r²SCAN+U+rVV10 run on Fe2CrBr8 in Cm finished: chromium electric field gradient (V_zz) = 0.51 ×10²¹ V/m², EFG asymmetry parameter η at the Cr site = 0.19, abs(C_Q) for Cr = 1.84 MHz, highest pure quadrupole resonance frequency of chromium = 0.923 MHz
hybrid DFT (HSE06) run on monoclinic C16H15FN2Pd in C2/c finished: computed min. direct gap = 3.83 eV, computed band-gap energy (incl. SOC) = 3.78 eV
DFT (r2SCAN) run on monoclinic La4NiAg intermetallic in P21/m finished: C11 = 48.9 GPa, C12 = 21.0 GPa, C13 = 28.9 GPa, C22 = 50.7 GPa, C23 = 22.9 GPa, C33 = 66.4 GPa
DFT (r2SCAN) run on orthorhombic TaZn intermetallic in Cmme finished: computed band-gap energy (incl. SOC) = 0.00 eV
r²SCAN+rVV10 run on triclinic C8H8ClCuN2 in P-1 finished: rigidity modulus = 4.0 GPa, Young's modulus = 10.9 GPa, Poisson's ratio = 0.37, density = 1.82 g/cm3, bulk modulus B = 12.5 GPa, A_U = 11
DFT (r2SCAN) run on orthorhombic Hf6Fe5Rh intermetallic in Immm finished: E_f = -0.3 eV atom⁻¹
r²SCAN+rVV10 run on Tl3LaEr2Te6 in C2/m finished: splitting of the top two valence bands = 0.88 eV
DFT (r2SCAN) run on CaLa2Ni3Pt6 in R-3m (remark: metallic, and in good metals electrons carry most of the heat) finished: B/G = 2.63, longitudinal sound velocity = 4.23 km s⁻¹, shear-wave speed c_s = 2.12 km s⁻¹, average sound velocity = 2.38 km s⁻¹, Θ_D = 271 K, theoretical minimum κ_L = 0.69 W/m·K